First-principles data

alpha-PbO2-type tin dioxide [Pbcn, No. 60], -1.2% [001] uniaxial strain; rigid-ion Morse (force field); strain energy: 1.548 meV atom⁻¹; uniaxial normal stress (compression negative): -3.475 GPa